When zinc orthoarsenite (space group No. 14) is calculated with DFT-r2SCAN, the hole effective mass along the b axis is 4.0 mₑ, the hole mass 4° off the c-axis is 6.8 mₑ and the m* of holes at 4° from the normal to (100) is 28 mₑ.
When Al3 Ca3 Cu1 Ge2 (space group No. 189) is calculated with DFT-r2SCAN, the ⟨q_Bader⟩(Ca) is 1.33 e, the ⟨q_Bader⟩(Cu) is -1.52 e, the ⟨q_Bader⟩(Al) is 0.55 e and the ⟨q_Bader⟩(Ge) is -2.06 e.
When Ba2 Ga1 Pt1 Rh1 (space group No. 129) is calculated with DFT-r2SCAN, the L* is 69, the color coordinate a* is -3, the CIELAB yellow-blue coordinate b* is 0.00 and the chroma in the CIE L*a*b* colour space is 3.
When Bi1 O3 Y1 (space group No. 148) is calculated with r2SCAN shifted to the HSE06 gap, the direct-transition absorption onset at α = 1 × 10⁴ cm⁻¹ is 3.94 eV, the calculated E_onset − Eg is 0.09 eV, the direct-transition absorption onset at α = 10 × 10⁴ cm⁻¹ is 4.72 eV, the direct absorption coefficient at 589 nm is 0.00 per μm and the ideal solar cell efficiency for a 0.5 μm thick absorber with direct absorption only is 0.1 %.
When Ag3 Ca1 In3 Y2 (space group No. 38) is calculated with DFT-r2SCAN, the electron occupation of the 4d subshell per yttrium atom is 2.1, the yttrium 4d band centre (filled states only, Fermi level at zero) is -2.01 eV, the electron occupation of the 4d subshell per silver atom is 9.7, the silver 4d band centre (filled states only, Fermi level at zero) is -5.30 eV, the electron occupation of the 5s subshell per indium atom is 1.3 and the indium 5s band centre (filled states only, Fermi level at zero) is -5.65 eV.
We ran DFT-HSE06 on orthorhombic silicon(IV) selenide (space group No. 72) and found that its calculated smallest direct gap is 2.85 eV and its calculated SOC-corrected band gap is 2.64 eV. As measured, SiSe2 (phase not stated) has a band gap of 2.4 eV.
When Ca2Co(CN)2 (space group Ibam) is calculated with DFT-r2SCAN, the total magnetic moment per atom is 0.0 μB/atom.
We ran DFT-r2SCAN on Al1 P1 V6 (space group No. 200) (remark: metallic, and in good metals electrons carry most of the heat) and found that its Pugh's ratio B/G is 2.22, its longitudinal sound velocity is 7.27 km/s, its transverse sound velocity is 3.86 km/s, its average sound speed v_avg is 4.31 km/s, its Debye temp. is 547 K and its minimum lattice thermal conductivity is 1.5 W/(m K).
We ran r2SCAN+rVV10 on Bi2 Se2 Te1 (space group No. 71) and found that its electric field gradient Vzz at Se is 12.1 ×10²¹ V/m² and its EFG asymmetry parameter η at the Se site is 0.38.
When Cu2 O2 Se2 Sr2 Zn1 (space group No. 139) is calculated with DFT-r2SCAN, the energy offset between the first and second valence bands is 0.00 eV.
We ran DFT-r2SCAN on I1 Ni1 O6 Rb2 (space group No. 12) and found that its electron occupation of the 2p subshell per oxygen atom is 5.0 and its occupied O 2p band centre relative to the VBM is -2.82 eV.
When melilite-type SrGdAl3O7 (space group No. 35) is calculated with DFT-r2SCAN, the electric field gradient Vzz at Sr is -7.29 ×10²¹ V/m², the EFG asymmetry parameter η at the Sr site is 0.43, the absolute value of eQV_zz/h at the strontium nucleus is 53.8 MHz, the position of the highest-frequency peak in the strontium NQR spectrum is 8.83 MHz, the electric field gradient Vzz at Gd is -26.2 ×10²¹ V/m² and the EFG asymmetry parameter η at the Gd site is 0.33.
When Ba1 In3 Ir1 (space group No. 221) is calculated with DFT-r2SCAN, the bulk modulus K is 70 GPa.
We ran DFT-r2SCAN on Fe1 Pd3 Pt4 (space group No. 139) and found that its density of states at the Fermi energy is 0.65 per eV per atom.
We ran DFT-r2SCAN on Ga5 Mn2 Ta1 (space group No. 139) and found that its real part of the dielectric function at 633 nm is 1.5 and its imaginary part of the dielectric function at 633 nm is 28.
We ran r2SCAN + spin-orbit coupling on Rb2 S2 Se1 Sn2 (space group No. 12) and found that its r²SCAN bandgap including SOC is 0.64 eV.